Formula, Symmetry, Method, Remark, Calculated band-gap energy [eV], expt.
In2GaN3, Cc, DD-RSH-CAM with spin-orbit coupling, -, 1.08, -
Ca3Pt2, C2/m, r²SCAN, -, 0.00, -
Li6Mg2Cd3ZnTe6Br6, Pm, r²SCAN, -, 1.91, -
YWC2, Pnma, r²SCAN, -, 0.00, -
CaMg15Ge16AsN31, P1, HSE06, -, 3.16, -
NbVO5, Pnma, evGW0, -, 3.84, -
K2W7N12, P-31m, r²SCAN, -, 0.00, -
silicon carbide (SiC), P3, HSE06, -, 3.22, "SiC (6H, P63mc): band gap = 3.03 eV (0 K, indirect)"
Hf3Pd2CuInSn2, P3m1, HSE06, -, 0.31, -
Ti9Pb2C6, P-31m, r²SCAN, -, 0.00, -
NaLaTi2O6, Pmn21, DD-RSH-CAM with spin-orbit coupling, -, 4.62, -
Cu5AlS4, I-4, r²SCAN, -, 1.40, -
VB2O4, C2/c, HSE06, -, 4.87, -
olivine-type calcium orthogermanate, -, HSE06, -, 5.46, -
Yb2CrO6, C2/c, r²SCAN, -, 0.53, -
Sc2Ga4O9, P-3c1, r²SCAN, -, 3.42, -
NaScHfSe4, P2_1/m, r²SCAN, -, 1.25, -
gallium(III) oxide (Ga2O3), Ia-3, HSE06, -, 4.33, Ga2O3 (C2/m): band gap = 4.8 eV
Na2Ba3Sr3Ca2B6N12, P-1, HSE06, -, 3.40, -
cinnabar-type mercury selenide, P3_221, HSE06, -, 1.80, HgSe (F-43m): band gap = 0.0 eV (zero-gap material)
RbLiNb2O4, P-3m1, r²SCAN, -, 1.15, -
holmium hydroxide (Ho(OH)3), P6_3/m, r²SCAN, 4f levels left out, 4.35, -
CaCd(SO4)2, I-4m2, HSE06, -, 6.04, -
Sr2ZrSnSi2O10, P-1, HSE06, -, 5.82, -